r²SCAN gives Sr₃InN₃ (space group P6₃/m) a distance between the nearest indium and nitrogen atoms of 2.12 Å and a distance between the nearest strontium and nitrogen atoms of 2.61 Å.

r²SCAN gives CuZn₃Se₄ (space group P4̄3m) a distance between the nearest copper and selenium atoms of 2.39 Å and a distance between the nearest zinc and selenium atoms of 2.44 Å.

r²SCAN predicts that Fe₁₂CoGe₃ (space group Pm3̄m) has a shortest Fe–Fe distance of 2.47 Å, a distance between the nearest iron and germanium atoms of 2.51 Å and a distance between the nearest iron and cobalt atoms of 2.52 Å.

r²SCAN gives Cs2EuP2O7 (space group C2/c) a distance between the nearest phosphorus and oxygen atoms of 1.52 Å, a distance between the nearest europium and oxygen atoms of 2.49 Å and a distance between the nearest cesium and oxygen atoms of 3.04 Å.